Computed values

At the DFT (PBEsol) level, 3C-silicon carbide [F-43m] (uniaxial strain ∥ [110]: +1%) shows a lowest zone-center optical phonon frequency (negative if imaginary) of 775.1 cm-1, an orientationally averaged electronic relative permittivity ε_r,∞ of 7.090 and a zero-frequency electronic refractive index (directional average) of 2.663. Experiment gives unstrained SiC (3C, F-43m) an electronic permittivity of 6.5. Experiment gives unstrained SiC (cubic, F-43m) a refractive index of 2.6264 (at 691 nm, 300 K, high purity, defect free).
According to DFT (PBEsol), HZO [P-4m2] (+6.75% [001]/[110] shear strain) has a lowest zone-center optical phonon frequency (negative if imaginary) of 110.7 cm-1, an orientationally averaged electronic relative permittivity ε_r,∞ of 5.327 and a zero-frequency electronic refractive index (directional average) of 2.308.
According to rVV10, 2H-tungsten diselenide [P63/mmc] has a lowest zone-center optical phonon frequency (negative if imaginary) of 20.95 cm-1.
According to DFT (LDA), 2H-gallium arsenide (uniaxial strain ∥ [11-20]: -0.75%) has a lowest zone-center optical phonon frequency (negative if imaginary) of 53.56 cm-1.
At the PBEsol+D3(BJ)-ATM level, zinc-blende indium arsenide [F-43m] ((110)-plane biaxial strain: +0.75%) shows a lowest zone-center optical phonon frequency (negative if imaginary) of 213.8 cm-1.
At the SevenNet-l3i5 (machine-learned potential) level, gallium aluminum nitride (Ga5AlN6) [Cm] shows a lowest zone-center optical phonon frequency (negative if imaginary) of 139.2 cm-1.
At the rVV10 level, Ge2O5SnZn [P3m1] (remark: doubtful) shows a lowest zone-center optical phonon frequency (negative if imaginary) of 16.78 cm-1.
According to PET-OMAD-S (machine-learned potential), C4Si3V [P3m1] has a lowest zone-center optical phonon frequency (negative if imaginary) of 76.39 cm-1.
According to PBE+D3(BJ), OPdS [R3m] has a lowest zone-center optical phonon frequency (negative if imaginary) of 322.1 cm-1.
According to PET-OMat-S (machine-learned potential), alpha-gallium nitride (biaxially strained by +1.5% in the (0001) plane, cell otherwise fixed) has a lowest zone-center optical phonon frequency (negative if imaginary) of 148.3 cm-1.
At the MACE-MPA-0 (machine-learned potential) level, titanium tantalum niobium oxide (Ti2TaNbO8) [C2/m] shows a lowest zone-center optical phonon frequency (negative if imaginary) of -55.43 cm-1.
According to Vashishta (force field), WZ indium phosphide (uniaxial strain ∥ [1-100]: +1.6%) has a lowest zone-center optical phonon frequency (negative if imaginary) of 71.02 cm-1.
According to PET-MAD-S 1.6 (machine-learned potential), Ge5PbSi10 [P1] has a lowest zone-center optical phonon frequency (negative if imaginary) of 55.22 cm-1.
According to DFT (r2SCAN), CO8Si3 [C2] has a lowest zone-center optical phonon frequency (negative if imaginary) of 84.08 cm-1.
According to DFT (PBEsol), MoAl2 [P4/mmm] (+1.5% biaxial strain in the (001) plane) has a lowest zone-center optical phonon frequency (negative if imaginary) of 157.1 cm-1.
At the DFT (PBE) level, LiOSY [P3m1] shows a lowest zone-center optical phonon frequency (negative if imaginary) of 122.6 cm-1, an orientationally averaged electronic relative permittivity ε_r,∞ of 4.448, a zero-frequency electronic refractive index (directional average) of 2.109 and a n_e − n_o of 0.320.